Calculations on Mn substituting for Ni at the Σ3 (111)[1-10] symmetric tilt grain boundary in CsCl-type NiAl (1.76 solute atoms per nm²) with RPBE (remark: not checked against measurements) yield a most-stable-site segregation energy, bulk NiAl same-site reference, negative when bound of -0.30 eV.